DFT results

Si<sub>3</sub>CSn<sub>2</sub> (Cm, #8) by MACE-MPA-0 (machine-learned potential) => polycrystalline shear modulus in the Voigt-Reuss-Hill approximation 25.90 GPa, VRH Young's modulus 69.18 GPa, largest normal-mode wavenumber at the simulation cell's Brillouin-zone center 629.0 cm-1, ν<sub>H</sub> 0.336, v<sub>L</sub> (polycrystal) 4.696 km s⁻¹, speed of sound (shear waves, polycrystal) 2.335 km s⁻¹
BaMg<sub>2</sub>Bi<sub>2</sub> (P-3m1, #164) by HSE06@PBE => computed VBM–CBM gap 1.00 eV
cubic BZO by GGA-PBEsol => electron effective mass m* 0.49 m_e
GaInO3 (Cm) by HSE06@PBE => computed VBM–CBM gap 2.74 eV; vs experiment: GaInO3 (β-Ga2O3 type, C2/m): band gap = 3.3 eV (approximate)
NaBiTeSe (P3m1, #156), periodic 1/1 multilayer by r²SCAN => ΔE<sub>f</sub> -0.55 eV/atom
AgTaO3 (R-3c) by GGA-PBE => electron effective mass m* 0.48 m_e
AuNiPdSn (P3m1, #156) by GGA-PBEsol => average volume per atom 17.7 Å3/atom
BiSbSe<sub>3</sub>, sheet by PBE+D3(BJ) => unit-cell parameter a 4.063 Å, average nearest-neighbor distance ⟨d<sub>NN</sub>⟩ 2.859 Å, thickness excluding van der Waals radii 6.972 Å